Simulation summary

vdW-DF2 run on ZrNi2Si2 [I4/mmm], zirconium-site palladium, 1 in 5 (remark: doubtful: it includes the strain energy of another functional's geometry) finished: substitution energy = 2.5 eV
PBEsol run on Mn2CoGe [F-43m], cobalt-site ruthenium, 1 in 8 (remark: doubtful) finished: substitution energy = 0.0 eV
r2SCAN+SOC run on In3Bi3Se8 [R-3m], bismuth-site silicon, 1 in 6 (remark: doubtful: it includes the strain energy of another functional's geometry) finished: substitution energy = 0.8 eV
r2SCAN run on MoP [P3m1], molybdenum-site tungsten, 1 in 18 finished: substitution energy = 0.5 eV
LDA run on Sb4Te3 [R-3m], tellurium-site sulfur (3-fold site), 1 in 12 (remark: doubtful: it includes the strain energy of another functional's geometry) finished: substitution energy = -0.3 eV
rVV10 run on Ag2Bi2O2SSe [P4mm], selenium-site phosphorus, 1 in 4 (remark: doubtful) finished: substitution energy = 1.6 eV
MACE-MPA-0 (machine-learned potential) run on Mg4CuO5 [I4/mmm], copper-site gold, 1 in 5 finished: substitution energy = 2.3 eV
AM05 run on ordered CdS0.25Te0.75 [Pmm2], sulfur-site chlorine, 1 in 4 (remark: doubtful: it includes the strain energy of another functional's geometry) finished: substitution energy = 0.4 eV